compound; case; theory; remark; result
non-crystalline In-Ga oxide of metal composition In:Ga = 1:5; "H atom (neighbours Ga at 1.58 Å (which has 3 O), In at 2.16 Å (4 O); nearest O at 2.46 and 2.58 Å) at an O vacancy with one H 3.0 Å away (charge 0; as H on metal; the missing O was bonded to 3 Ga; the metals nearest to the vacant site are Ga at 1.6 Å, Ga at 1.8 Å, Ga at 2.2 Å, Ga at 3.5 Å and Ga at 3.5 Å)"; HSE06 on r2SCAN geometries; "a learned potential made the glass; this form is never the stable one in HSE06"; s-orbital spin population in the atom's PAW sphere 0.001 electrons
non-crystalline Ga-Zn oxide of metal composition Ga:Zn = 1:5; "H atom (neighbours Zn at 1.67 Å (which has 3 O), Zn at 1.74 Å (3 O); nearest O at 2.90 and 2.92 Å) at an O vacancy holding one H (charge 0; as H on metal; the missing O was bonded to 1 Ga and 2 Zn; nearest metals Zn at 1.8 Å, Zn at 2.1 Å, Zn at 2.7 Å, Ga at 2.7 Å and Zn at 2.8 Å)"; LAK on r2SCAN geometries; "a learned potential made the glass; this form is never the stable one in HSE06"; s-orbital spin population in the atom's PAW sphere 0.002 electrons
non-crystalline In–Ga–Zn oxide with [In]:[Ga]:[Zn] = 2:3:1; "O atom (neighbours Ga at 1.86 Å (which has 4 O), In at 2.10 Å (4 O), In at 2.27 Å (6 O); 3.09 Å from the defect) at an O vacancy with one H 3.0 Å away (charge 0; as H on metal; the missing O was bonded to 2 In, 1 Ga and 1 Zn; the metals nearest to the vacant site are In at 1.9 Å, In at 2.0 Å, In at 2.6 Å, In at 2.9 Å and In at 3.4 Å)"; HSE06 on r2SCAN geometries; "a learned potential made the glass; the structure isn't a minimum in HSE06; this form is never the stable one in HSE06"; "s-orbital spin population in the atom's PAW sphere 0.009 electrons; p-electron spin moment of the atom within its PAW sphere 0.085 electrons"
non-crystalline In–Ga–Zn oxide with [In]:[Ga]:[Zn] = 4:2:3; "Ga atom (neighbours O at 1.84, 1.86 and 1.90 Å; nearest metal Zn at 3.14 Å; 1.94 Å from the defect) with the most spin in its sphere at an O vacancy holding one H (charge 0; as H on metal; the missing O was bonded to 1 In, 1 Ga and 2 Zn; nearest metals Zn at 1.8 Å, Ga at 1.9 Å, Zn at 2.1 Å, In at 2.6 Å and Zn at 3.3 Å)"; HSE06 on r2SCAN geometries; "a learned potential made the glass; it may ionize in a larger cell; this form is never the stable one in HSE06"; "s-orbital spin population in the atom's PAW sphere 0.125 electrons; p-electron spin moment of the atom within its PAW sphere 0.089 electrons; n_d↑ − n_d↓ in the atom's PAW sphere 0.010 electrons"
amorphous InGaZnO4 of low density (5.24 g/cm³); "O atom (neighbours Ga at 1.80 Å (which has 2 O), Ga at 1.86 Å (4 O), Zn at 2.04 Å (4 O); 3.03 Å from the defect) at an O vacancy holding one H (charge 0; as H on metal; the missing O was bonded to 2 Ga and 1 Zn; nearest metals Ga at 2.1 Å, Ga at 2.5 Å, Zn at 2.7 Å, Ga at 3.4 Å and In at 3.4 Å)"; HSE06 on r2SCAN geometries; "a learned potential made the glass; this form is never the stable one in HSE06"; "s-orbital spin population in the atom's PAW sphere 0.007 electrons; p-electron spin moment of the atom within its PAW sphere 0.077 electrons"
amorphous In-Ga-Zn oxide (In:Ga:Zn = 1:3:6); "In atom (neighbours O at 2.02, 2.11, 2.19 and 2.22 Å; H at 1.86 Å; nearest metal Zn at 2.85 Å; 1.86 Å from the defect) at an O vacancy holding one H (charge 0; as H on metal; the missing O was bonded to 1 In, 1 Ga and 1 Zn; nearest metals Ga at 2.1 Å, Zn at 2.2 Å, In at 2.2 Å, Zn at 3.3 Å and Zn at 3.5 Å)"; LAK on r2SCAN geometries; "a learned potential made the glass; it may ionize in a larger cell; this form is never the stable one in HSE06"; "s-orbital spin population in the atom's PAW sphere 0.006 electrons; p-electron spin moment of the atom within its PAW sphere 0.008 electrons; n_d↑ − n_d↓ in the atom's PAW sphere 0.002 electrons"
amorphous Ga-Zn oxide (Ga:Zn = 2:1); "O atom (neighbours Ga at 1.84 Å (which has 4 O), Ga at 1.94 Å (4 O), Zn at 2.08 Å (4 O); 2.67 Å from the defect) at an O vacancy holding two H (charge +1; as H2; the missing O was bonded to 2 Ga and 2 Zn; nearest metals Ga at 2.2 Å, Ga at 2.3 Å, Zn at 2.3 Å, Zn at 2.4 Å and Zn at 3.4 Å)"; HSE06 on r2SCAN geometries; "a learned potential made the glass; this form is never the stable one in HSE06"; "s-orbital spin population in the atom's PAW sphere 0.008 electrons; p-electron spin moment of the atom within its PAW sphere 0.039 electrons"